Simulation summary

Ir(111), with a quarter layer of O in fcc hollows (2×2), Cl atom (bonded to 3 Ir of the surface) of reacted ClF3 (split into Cl (on Ir) and 3 × F (on Ir)), coverage 0.98 per nm²; PBEsol ΔSCF on r2SCAN+rVV10 geometries (remark: not checked against measurements; other products may be lower); ΔEB(Cl 2p3/2) relative to Cl bound to 3 F in ClF3(g), with the adsorbate-free work function φ added to the Fermi-referenced EB: -8.63 eV
bare TiN(100) surface, Cl atom (bonded to Si, and to Ti of the surface; one of 3 alike) of intact adsorbed SiHCl3, adsorbed at an areal density of 0.86/nm²; PBEsol ΔSCF on r2SCAN+rVV10 geometries (remark: not checked against measurements; at best metastable, as a reacted form is lower); Cl 2p3/2 binding energy shift relative to Cl bonded to Si in gas-phase SiHCl3 (work function of the adsorbate-free surface added): -3.92 eV
bare (0001) surface of α-Al2O3, Cl atom (bonded to Si; one of 3 alike) of intact adsorbed SiCl4, adsorbed at an areal density of 0.73/nm²; HSE06 ΔSCF on r2SCAN+rVV10 geometries (remark: not checked against measurements; at best metastable, as a reacted form is lower); Cl 2p3/2 XPS chemical shift referenced to the Cl atom bonded to Si in the free SiCl4 molecule: -0.40 eV
(0001) face of ruthenium with 25% of its hcp hollows filled by oxygen in a 2×2 superstructure, Cl atom (in a molecule with no bond to the surface; bonded to 2 F) of intact adsorbed ClF3, adsorbed at an areal density of 0.99/nm²; r2SCAN ΔSCF on r2SCAN+rVV10 geometries (remark: not checked against measurements; partly dissociated, with a bond stretched by over 18%; at best metastable, as a reacted form is lower; a charge-transfer final state, so the main line may lie higher); ΔEB(Cl 2p3/2) relative to Cl bound to 3 F in ClF3(g), with the adsorbate-free work function φ added to the Fermi-referenced EB: -6.68 eV; final-state (FS) term of the Cl 2p3/2 CLS (ref. Cl bound to 3 F in ClF3 gas, adsorbate-free surface WF added): -5.74 eV
a-HfO2 functionalized with OH at 6.7 groups/nm², Cl atom (bonded to Ta, and to Hf of the surface) of intact adsorbed TaCl5, adsorbed at an areal density of 0.84/nm²; PBEsol ΔSCF on r2SCAN+rVV10 geometries (remark: not checked against measurements; one small patch, and a learned potential made the glass; a bond of the surface opens); Cl 2p3/2 core-level shift relative to Cl bonded to Ta in gas-phase TaCl5 (heavy-atom neighbor at 2.27 Å): -2.91 eV
amorphous SiO2 surface with Si-CH3 species at an areal density of 4.1 nm⁻², Cl atom (in Cl3Hf; bonded to Hf; one of 3 alike) of reacted HfCl4 (split into Cl3Hf (on O) and Cl (on Si)), adsorbed at an areal density of 0.69/nm²; r2SCAN ΔSCF on r2SCAN+rVV10 geometries (remark: not checked against measurements; one small patch, and a learned potential made the glass; other products may be lower); Cl 2p3/2 XPS chemical shift referenced to the Cl atom bonded to Hf in the free HfCl4 molecule: -1.41 eV; initial-state component of the Cl 2p3/2 binding energy shift with respect to Cl bound to Hf in gaseous HfCl4: -0.76 eV; core-hole screening part of the Cl 2p3/2 CLS relative to Cl bonded to Hf in an isolated HfCl4 molecule: -0.65 eV
bare Mo(110), Cl atom (in Cl4W; bonded to W, and to Mo of the surface; one of 2 alike) of the adsorbed product of the step WCl5 → WCl4* + Cl*, coverage 0.89 per nm²; RPBE ΔSCF on r2SCAN+rVV10 geometries (remark: not checked against measurements; the product may have lower forms); Cl 2p3/2 binding energy shift relative to Cl bonded to H in gas-phase HCl (work function of the adsorbate-free surface added): -3.87 eV
bare amorphous InGaZnO4, Cl atom (bonded to Al, and to Zn of the surface) of intact adsorbed AlMe2Cl, coverage 0.86 per nm²; PBEsol ΔSCF on r2SCAN+rVV10 geometries (remark: not checked against measurements; one small patch, and a learned potential made the glass; at best metastable, as a reacted form is lower); core-level Cl 2p3/2 binding-energy shift (relative to Cl bonded to Al in gaseous AlMe2Cl): -0.25 eV
fluorine-passivated Si(100)-2×1 surface with a single F on every dimer atom, Cl atom (in Cl3Zr; bonded to Zr; one of 3 alike) of reacted ZrCl4 (split into Cl3FZr (with F from the slab, on F) and Cl (on Si)), adsorbed at an areal density of 0.85/nm²; r2SCAN ΔSCF on r2SCAN+rVV10 geometries (remark: not checked against measurements; other products may be lower); Cl 2p3/2 XPS chemical shift referenced to the Cl atom bonded to Zr in the free ZrCl4 molecule: -1.34 eV; initial-state component of the Cl 2p3/2 binding energy shift with respect to Cl bound to Zr in gaseous ZrCl4: -0.29 eV; core-hole screening part of the Cl 2p3/2 CLS relative to Cl bonded to Zr in an isolated ZrCl4 molecule: -1.05 eV
clean NiSi(010) (Pnma setting, b the shortest axis), Cl atom (bonded to Si of the surface; one of 2 alike) of reacted TaCl5 (split into Cl3Ta (on Ni and Si) and 2 × Cl (on Si)), adsorbed at an areal density of 0.89/nm²; RPBE ΔSCF on r2SCAN+rVV10 geometries (remark: not checked against measurements; the thin slab distorts; the surface is metastable, as it has a lower form; other products may be lower); Cl 2p3/2 binding energy plus the adsorbate-free surface's work function, minus the mean 2p3/2 binding energy of the inequivalent Cl atoms bonded to Ta in gaseous TaCl5: -2.71 eV
a-Si3N4 with 4.3 NH2/nm² and 4.3 NH/nm², Cl atom (bonded to Cl, and to N of the surface) of intact adsorbed Cl2, adsorbed at an areal density of 0.86/nm²; PBEsol ΔSCF on r2SCAN+rVV10 geometries (remark: not checked against measurements; one small patch, and a learned potential made the glass; the surface is metastable, as it has a lower form; less sure, as electrons probably drifted into a level that the hole pulls down); Cl 2p3/2 core-level shift with respect to Cl bound to another Cl in gaseous Cl2: -4.32 eV
bare Cu(111), Cl atom (bonded to Mo, and to 2 Cu of the surface) of intact adsorbed MoO2Cl2, coverage 1.14 per nm²; PBEsol ΔSCF on r2SCAN+rVV10 geometries (remark: not checked against measurements; partly dissociated, with a bond stretched by over 18%; at best metastable, as a reacted form is lower); Cl 2p3/2 binding energy shift relative to Cl bonded to Mo in gas-phase MoO2Cl2 (work function of the adsorbate-free surface added): -3.39 eV